scandium titanium phosphide (ScTiP₂) [R3̄m]
functional: LDA
density of states within about 0.2 eV of the Fermi energy: 0.495 states/eV per atom
average vF: 4.443 10⁵ m/s

Mg₆BiSbN [F4̄3m], (001) biaxial strain, ε = +3%
functional: r2SCAN
density of states within about 0.2 eV of the Fermi energy: 0.348 states/eV per atom
E_strain: 3.276 meV atom⁻¹
average in-plane stress (σxx + σyy)/2 (tensile > 0): 1.258 GPa

uranium gold arsenide (UAuAs₂) [P4/nmm]
functional: PBEsol
density of states within about 0.2 eV of the Fermi energy: 1.645 states/eV per atom
spin polarization P close to the Fermi level: 74.85 %
maximum spin magnetic moment on a single atom: 1.763 Bohr magnetons

L12 VPd₃, +3% axial strain in the [001] direction
functional: r2SCAN
remark: doubtful: the cells may be in different spin or electronic states, so their differences needn't come from the stated change
density of states within about 0.2 eV of the Fermi energy: 1.088 states/eV per atom
average vF: 2.413 10⁵ m/s
spin polarization P close to the Fermi level: 75.84 %
maximum spin magnetic moment on a single atom: 1.684 Bohr magnetons
E_strain: 3.790 meV atom⁻¹
applied uniaxial stress (σ > 0 for tension): 4.747 GPa

Mo2Ni7 [C2/m]
functional: r2SCAN
density of states within about 0.2 eV of the Fermi energy: 0.874 states/eV per atom

scandium ruthenium antimonide (Sc₃Ru₄Sb) [R3̄m]
functional: BEEF-vdW
density of states within about 0.2 eV of the Fermi energy: 0.682 states/eV per atom

BiSb₃S₃Te₃ [Imm2], pressurized to 4 GPa
functional: PBEsol
density of states within about 0.2 eV of the Fermi energy: 0.489 states/eV per atom

BaMgIn₃ intermetallic [I4̄m2]
functional: LDA
density of states within about 0.2 eV of the Fermi energy: 0.322 states/eV per atom